* Cu1 Se7 Si1 Y3 (space group P6₃): DFT (PBEsol) calculated max. energy gap near EF 1.352 eV, calculated electronic gap between occupied and empty levels 1.352 eV
* Ba3Sc2NbO9 (space group P-3m1), neutral Nb-on-Sc antisite, 30-atom cell, from the pure elements: HSE06 hybrid DFT (remark: doubtful: it includes the strain energy of another functional's geometry) formation enthalpy -4.6 eV